Ag₂Zn₂InGaS₆ in #1 was studied in DFT-HSE06 (remark: doubtful: it includes the strain energy of another functional's geometry), where its energy of mixing ΔE_mix (reference states: AgZnGaS₃ and AgZnInS₃, both in space group Cm) equals 1.768 meV per atom.